First-principles data

With GGA-PBEsol, we obtain for Y4P3Se in I4/mmm an elastic constant C33 of 224.6 GPa, an elastic constant C44 of 45.27 GPa, a VRH Poisson's ratio of 0.223, a longitudinal acoustic velocity (polycrystalline average) of 5.980 km s⁻¹, an isotropic aggregate VS of 3.573 km s⁻¹ and a Debye temperature from elastic constants of 418.7 K.
With HSE06+D3(BJ), we obtain for V2MoTe6 in C2/m (-0.75% uniaxial strain along [010]) a ΔE vs. the undeformed cell of 0.575 meV per atom and a uniaxial stress (+ tensile, − compressive) of -1.017 GPa.